Computed values

B at the coincidence interface of Ru(0001) with O-terminated α-quartz SiO2(0001), one solute atom per 0.82 nm², matched at 13:4 surface cells, rotated by 13.9°, SiO2 strained by -0.9% and -0.9%; r²SCAN (remark: this method missed its lab check; an idealized interface, with no sites tried inside the SiO2; the fracture surfaces are metastable; the bare oxygen-rich face may have a lower form); solute-induced change in the work of separation per solute atom in the Rice-Wang model, solute on the Ru side after fracture (negative = embrittling): 1.74 eV; ΔW_sep per unit area, solute staying with the Ru slab on separation: 0.34 J/m2
hexagonal GaN, Si(N) center, charge 0, spin 1/2, about C1 symmetry, nucleus: Ga with 4 N at 1.92 to 1.95 Å, 5.0 Å from the atom with the most spin; HSE (remark: the isotropic part lacks core polarization); A_iso(⁶⁹Ga): 16.9 MHz; b(⁶⁹Ga) (axial hf term, A∥ = a + 2b): 3.18 MHz
beta-Ga2O3, C(O) center, at the O site with 4 Ga neighbors (average distance 2.01 Å), spin moment 1 μB in the -1 charge state and 0 μB in the -2 charge state, with the -1 charge state in a metastable structure; r²SCAN + one-dimensional multiphonon theory with HSE06 coupling (remark: other routes probably dominate; such values missed their lab check badly, and real capture can be far faster); direct NMP electron capture cross section, 300 K, charge state -1: 1e-21 cm²
aqueous-phase reaction between CH3C(O)OOH and GeH2F(GeH3) forming CH3COOH and GeH2F(OGeH3), 1 molar in pure water, molecules treated as undissociated, explicit solvent omitted; ωB97M-V/SMD//B3LYP-D4 (remark: checked against only a few measurements); ΔG_rxn at 25 °C: -370.2 kJ mol⁻¹; electronic energy of reaction: -378.1 kJ mol⁻¹
Ge (Fd-3m) with Ga on 1.85% of the Ge sites (8.1×10²⁰ cm⁻³), periodic array of neutral dopants, at the undoped r2SCAN lattice, no spin-orbit coupling, conduction band edge taken at L; HSE06 on r²SCAN geometries (remark: this method missed its lab check); increase in the optical gap ΔE_g,opt: 0.607 eV; m*_h,opt: 0.292 m_e; intraband plasma frequency: 1.96 eV
gas-phase reaction MoO2Br2 + HOSiH2OSiH2OH → MoO(OSiH2OSiH2OH)(OH)Br2, second reactant: a molecular model of a pair of neighbouring silanols; surface modeled: silica; ωB97X-D3(BJ) (remark: the new group bends back onto the metal, which a surface may not allow); ΔS of reaction at 1 bar and 298 K: -210.7 J/(mol K); zero-point energy correction to the reaction enthalpy: 7.1 kJ mol⁻¹
H-covered Si(100)-(2×1) at 1 ML (one H per dimer atom), reaction Si-H* + B2H6 → Si-B2H5* + H2 (ligand exchange on a hydrogen-ended surface), A = 1.18 nm² per surface cell; transition-state theory on rev-vdW-DF2//r²SCAN+rVV10 (remark: not checked against measurements; other bonds change too); log10 of the gas-surface reaction rate in s⁻¹ per free site at a reactant gas pressure of 1 Torr and 100 °C: -12.4; log10 of the gas-surface reaction rate in s⁻¹ per free site at a reactant gas pressure of 1 Torr and 200 °C: -9.2; log10 of the gas-surface reaction rate in s⁻¹ per free site at a reactant gas pressure of 1 Torr and 300 °C: -7.1; log10 of the gas-surface reaction rate in s⁻¹ per free site at a reactant gas pressure of 1 Torr and 400 °C: -5.5; log10 k (s⁻¹) for barrier crossing from the adsorbed state, 100 °C: -4.5; log10 k (s⁻¹) for barrier crossing from the adsorbed state, 200 °C: -1.0
hydrogen transfer to the surface (H2O* → OH* + H*) on Si-terminated CoSi2(111) with an initial Si adatom density of 16.1 nm⁻², in-plane cell area 1.12 nm²; optB88-vdW//rev-vdW-DF2 (remark: not checked against measurements); reaction energy at infinite separation of the adsorbed species: -1.34 eV
the gas-phase dissociative ionization e⁻ + Si(NH2)(NMe2)2 → Si(NMe2)2⁺ + NH2 + 2 e⁻; ωB97M-V//ωB97X-D3(BJ) (remark: not checked against measurements); reaction threshold energy from thermochemistry at 0 K: 9.95 eV
HfZrO4 (Pc), Si on Hf's site next to interstitial O, an ordered alloy, in its lowest form at each charge; HSE (remark: not checked against measurements); relaxation volume (charge state -2, electron reservoir at the VBM): 7.7 Å^3; trace of the relaxation volume tensor for q = -2, E_F at the CBM: 4.2 Å^3; sensitivity of the defect formation energy to biaxial tensile strain in the (001) plane, charge state -2, electron chemical potential at the VBM: 11 meV/%; dE^f/dε under [100] uniaxial tension, charge state -2, E_F = E_V: 4 meV/%
alpha-Al2O3, N(O) center, charge 0, spin 1/2, about C2 symmetry, nucleus: Al with 6 O at 1.85 to 2.02 Å, 4.69 Å from the atom with the most spin, mean of 2 alike; HSE; quadrupole coupling constant C_Q(²⁷Al): 2.64 MHz; η_Q: 0.35; atomic spin population (Voronoi partitioning): 0.003 electrons; net p-electron spin within the atom's projector augmented-wave sphere: 0.001 electrons; d-orbital spin population in the atom's PAW sphere: 0.001 electrons
gas-phase oxidative-addition pathway from PtCl2(CO) + NH3 to PtH(NH2)Cl2(CO); ωB97X-D3(BJ); ΔS of reaction at 1 bar and 298 K: -153.3 J/(mol K); zero-point energy correction to the reaction enthalpy: 2.8 kJ mol⁻¹